| formula | symmetry | case | method | remark | formation energy [eV] |
|---|---|---|---|---|---|
| RuNi intermetallic | R-3m | neutral missing Ru atom, Ru-rich case, periodic cell with 32 atoms | DFT (LDA) | - | 1.67 |
| magnesium zinc oxide (MgZnO2) | R3m | neutral Mg antisite on the Zn site, 28-site supercell, all Δμ = 0 relative to the elemental phases | PBEsol+D3(BJ) | - | -2.35 |
| C54 Si2Ti | - | neutral missing Ti atom, Ti-rich case, periodic cell with 36 atoms | DFT-PBE | doubtful: it includes the strain energy of another functional's geometry | 3.82 |
| Cd5S2Se2Te | I-4m2 | neutral missing Se atom, 30-site supercell, all Δμ = 0 relative to the elemental phases | DFT-PBEsol | - | 2.66 |
| CHfMoN | P3 | neutral Mo antisite on the Hf site (3-fold site), 36-site supercell, all Δμ = 0 relative to the elemental phases | DFT-PBEsol | - | 1.74 |
| Cu2O | Pn-3m | neutral Cu vacancy, 48-atom cell, O-rich | MACE-MPA-0 (machine-learned potential) | - | -0.65 |
| indium gallium arsenide (In4GaAs5) | Cm | neutral missing As atom (next to 1 Ga and 3 In), 30-site supercell, all Δμ = 0 relative to the elemental phases | WC | doubtful: it includes the strain energy of another functional's geometry | 2.74 |
| Ag | Fm-3m | neutral Ag interstitial, 27-atom cell, from the pure elements | PET-OMAD-S (machine-learned potential) | - | 5.07 |
| SnGe2Sb6S3Te9 | Cm | neutral Te-on-Sb antisite (site 2 of 4), 42-atom cell, from the pure elements | PET-OMAD-S (machine-learned potential) | doubtful: it includes the strain energy of another functional's geometry | 0.96 |
| Hg3SeTe4Zn2 | Cm | neutral missing Zn atom (next to 4 Te), 30-site supercell, all Δμ = 0 relative to the elemental phases | DFT-r2SCAN | - | 2.09 |
| Al3As2Sb | P3m1 | neutral Al-on-Sb antisite, 24-atom cell, from the pure elements | PBE+D3(BJ) | doubtful | 1.93 |
| cadmium mercury selenide (CdHg3Se4) | P-42m | neutral missing Hg atom (site 2 of 2), -0.5% biaxial (001) strain, 32-atom supercell, elemental reference states | DFT-PBEsol | - | 2.01 |